| Crystal | Case | Method | Remark | Potential energy change ΔE_pot from the resting slab and far-off projectile [eV] |
|---|---|---|---|---|
| clean Si(100)-p(2×2) with buckled dimers | one impact of a neutral 50 eV Ar atom, incident at 55° from the normal, on a line that passes 0.80 Å from Si at the top and 1.31 Å from Si 1.4 Å below the top, slab at 0 K, at the moment of the greatest force on the projectile | RPBE on r²SCAN geometries | not checked against measurements; one trajectory, not a mean | 13.53 |
| pristine monoclinic HfO₂(1̄11) | one impact of a neutral 75 eV Ar atom, incident along the normal, aimed at a point 0.1 Å from the highest Hf atom, on a line that passes 1.69 Å from O at the top and 0.10 Å from Hf 0.9 Å below the top, slab at 0 K, at the moment of the greatest force on the projectile | DFT (r2SCAN) | not checked against measurements; the pseudopotentials make the closest collision's repulsion too high; one trajectory, not a mean | 62.11 |
| clean W(100) | one impact of a neutral 25 eV He atom, incident along the normal, on a line that passes 0.19 Å from W 1.5 Å below the top and 0.21 Å from W 4.7 Å below the top, slab at 0 K, at the moment of the greatest force on the projectile | RPBE on r²SCAN geometries | not checked against measurements; one trajectory, not a mean | 23.84 |
| clean Pt(111) | one impact of a neutral 6.8 eV Xe atom, snapshot at maximum force on the projectile, 45° off normal, 0 K slab, initial line of flight 0.94 and 1.90 Å from two outermost-layer Pt atoms | RPBE on r²SCAN geometries | not checked against measurements; one trajectory, not a mean | 2.42 |